the reaction Sc(acac)3* + H* → Sc(acac)2* + Hacac* on Al/Sc-terminated Al3Sc(111) (Hacac: acetylacetone (enol), acac: acetylacetonate) was studied in rev-vdW-DF2 (remark: this method puts whole depositions too far uphill), where its reaction energy with each species adsorbed separately equals 1.20 eV.